With DFT (PBEsol), we obtain for L12 VIr$_3$ a bulk modulus K of 355 GPa. With vdW-DF-C09, we obtain for Ni$_2$P (space group Pnma) an electronic density of states near the Fermi level (within about 0.4 eV) of 0.605 states/eV per atom.